Q: What does SCAN+rVV10 give for Si8Ge5CSn2 (space group Pm, monoclinic) (remark: doubtful: it includes the strain energy of another functional's geometry)?
A: The ΔH_mix relative to Si4C3Sn (R3m) and Si4Ge3Sn (R3m) is 113.7 meV/atom.